DFT results

wurtzite GaN (P63mc), Mn on Ga's site next to interstitial F, charge +1, spin 1, about Cs symmetry, nucleus: Ga with 4 N at 1.92 to 1.97 Å, 3.22 Å from the atom with the most spin, mean of 2 alike; HSE06 (remark: may be spin-contaminated); ⁶⁹Ga quadrupole coupling constant 16.6 MHz; asymmetry parameter of the electric-field-gradient (EFG) tensor 0.38; spin density integrated over the atom's Voronoi cell 0.005 electrons; Ns↑ − Ns↓ in the atom's PAW sphere 0.004 electrons; spin-up minus spin-down p occupation in the atom's PAW sphere 0.004 electrons; d-orbital spin population in the atom's PAW sphere -0.003 electrons